Task: estimate the r2SCAN meta-GGA result for K2MnIO6 (I4/mmm).
Answer: maximum local moment m_max 3.23 Bohr magnetons, magnetic polarization J 0.38 T and energy advantage of parallel spin alignment over the best alternative arrangement 8 meV per magnetic atom

Task: estimate the r2SCAN meta-GGA result for Co2Re (Fd-3m).
Answer: maximum local moment m_max 1.96 Bohr magnetons, magnetic polarization J 1.26 T, abs(P(EF)) 59 % and energy advantage of parallel spin alignment over the best alternative arrangement 126.7 meV per magnetic atom

Task: estimate the r²SCAN+rVV10 result for TcCl4 (P2/c).
Answer: maximum local moment m_max 1.79 Bohr magnetons, magnetic polarization J 0.00 T and energy advantage of parallel spin alignment over the best alternative arrangement -43 meV per magnetic atom

Q: What does GGA-PBE give for CrGeWO6 (P4_2nm)?
A: The maximum local moment m_max is 2.14 Bohr magnetons, the magnetic polarization J is 0.00 T and the energy advantage of parallel spin alignment over the best alternative arrangement is -59 meV per magnetic atom.

Q: What does r2SCAN meta-GGA give for TiNbGe (P4/nmm)?
A: The maximum local moment m_max is 0.43 Bohr magnetons, the magnetic polarization J is 0.00 T, the abs(P(EF)) is 0.0 % and the energy advantage of parallel spin alignment over the best alternative arrangement is -17 meV per magnetic atom.

Task: estimate the r2SCAN meta-GGA result for NiFe7 (Im-3m).
Answer: maximum local moment m_max 2.88 Bohr magnetons, magnetic polarization J 2.46 T, abs(P(EF)) 15 % and energy advantage of parallel spin alignment over the best alternative arrangement 195 meV per magnetic atom

Task: estimate the r2SCAN meta-GGA result for MnRb2Se2 (Ibam).
Answer: maximum local moment m_max 4.21 Bohr magnetons, magnetic polarization J 0.00 T and energy advantage of parallel spin alignment over the best alternative arrangement -135 meV per magnetic atom

Q: What does r2SCAN meta-GGA give for Mn2NiHgSe4 (Pmn2_1)?
A: The maximum local moment m_max is 4.25 Bohr magnetons, the magnetic polarization J is 0.47 T, the abs(P(EF)) is 100 % and the energy advantage of parallel spin alignment over the best alternative arrangement is 21 meV per magnetic atom.

Task: estimate the optB86b-vdW result for ordered TaTe0.5Se1.5 (R3m) (remark: the magnetic order is undecided).
Answer: maximum local moment m_max 0.12 Bohr magnetons, magnetic polarization J 0.03 T, abs(P(EF)) 0.0 % and energy advantage of parallel spin alignment over the best alternative arrangement 0.0 meV per magnetic atom

Q: What does r²SCAN+U give for Li3FeO6 (R-3)?
A: The maximum local moment m_max is 3.95 Bohr magnetons, the magnetic polarization J is 0.00 T and the energy advantage of parallel spin alignment over the best alternative arrangement is -48 meV per magnetic atom.

Q: What does r2SCAN meta-GGA give for montroseite VO2H?
A: The maximum local moment m_max is 1.53 Bohr magnetons, the magnetic polarization J is 0.67 T and the energy advantage of parallel spin alignment over the best alternative arrangement is 4 meV per magnetic atom.

Q: What does r²SCAN+rVV10 give for MnOF2·2H2O (C2/m)?
A: The maximum local moment m_max is 2.20 Bohr magnetons, the magnetic polarization J is 0.00 T and the energy advantage of parallel spin alignment over the best alternative arrangement is -205 meV per magnetic atom.

Q: What does r²SCAN+U give for Cr3NaO8 (C2/m)?
A: The maximum local moment m_max is 2.32 Bohr magnetons, the magnetic polarization J is 0.00 T and the energy advantage of parallel spin alignment over the best alternative arrangement is -5 meV per magnetic atom.

Q: What does r2SCAN meta-GGA give for AgKRb2F6 (P2_1/c)?
A: The maximum local moment m_max is 0.96 Bohr magnetons, the magnetic polarization J is 0.00 T and the energy advantage of parallel spin alignment over the best alternative arrangement is -1 meV per magnetic atom.

Q: What does r2SCAN meta-GGA give for Ga2Ru3Ce (P6/mmm)?
A: The maximum local moment m_max is 0.87 Bohr magnetons, the magnetic polarization J is 0.17 T and the abs(P(EF)) is 50 %.

Task: estimate the r2SCAN meta-GGA result for GdHO (F-43m).
Answer: maximum local moment m_max 6.86 Bohr magnetons, magnetic polarization J 0.00 T and energy advantage of parallel spin alignment over the best alternative arrangement -6 meV per magnetic atom